Calculated properties

Within RPBE on rescaled r2SCAN geometries, a free-standing 3.02 nm thick (0001) film of MoP (P-6m2) (19 atomic layers, Mo-terminated on both sides, T = 300 K, transport along [11-20]) (remark: not checked against measurements) is found to have a ballistic conductance per width (Fermi level shifted by -0.2 eV) of 22.6 G₀/nm, a ballistic conductance per width (Fermi level shifted by -0.1 eV) of 23.6 G₀/nm, a ballistic conductance per width (Fermi level shifted by +0.1 eV) of 20.9 G₀/nm and a ballistic conductance per width (Fermi level shifted by +0.2 eV) of 20.6 G₀/nm.
the reaction RhF<sub>6</sub>(g) + 3/2 N<sub>2</sub>H<sub>4</sub>(g) → Rh(s) + 3/2 N<sub>2</sub>(g) + 6 HF(g) was studied in RPBE//rev-vdW-DF2 (remark: this method missed its lab check, putting depositions too far uphill), where its electronic reaction energy equals -7.96 eV, its reaction free energy with each gas at 1 bar (200 °C) equals -11.66 eV, its reaction free energy with each gas at 1 bar (300 °C) equals -12.36 eV and its reaction free energy with each gas at 1 bar (400 °C) equals -13.06 eV.